According to r2SCAN, NaAgIrF6 in No. 163 has an electrons per atom (filled shells, Ag 4d) of 9.9, a band centre from the valence band top (filled shells, Ag 4d) of -1.45 eV, an electrons per atom (filled shells, Ir 5d) of 6.5, a band centre from the valence band top (filled shells, Ir 5d) of -3.43 eV, an electrons per atom (filled shells, F 2p) of 5.6 and a band centre from the valence band top (filled shells, F 2p) of -4.96 eV.

At the r2SCAN level, Y2ZnGa in No. 123 shows an electrons per atom (filled shells, Y 4d) of 2.3, a band centre from the Fermi level (filled shells, Y 4d) of -1.88 eV, an electrons per atom (filled shells, Zn 3d) of 9.9, a band centre from the Fermi level (filled shells, Zn 3d) of -7.23 eV, an electrons per atom (filled shells, Ga 4s) of 1.2 and a band centre from the Fermi level (filled shells, Ga 4s) of -6.32 eV.

According to r2SCAN+rVV10, BaTa4S8 in No. 2 has an electrons per atom (filled shells, Ba 5p) of 6.0, a band centre from the Fermi level (filled shells, Ba 5p) of -13.98 eV, an electrons per atom (filled shells, Ta 5d) of 3.9, an electrons per atom (filled shells, S 3p) of 4.5 and a band centre from the Fermi level (filled shells, S 3p) of -3.83 eV.

According to r2SCAN, BaAs2O6 in No. 15 has an electrons per atom (filled shells, O 2p) of 5.0 and a band centre from the valence band top (filled shells, O 2p) of -2.39 eV.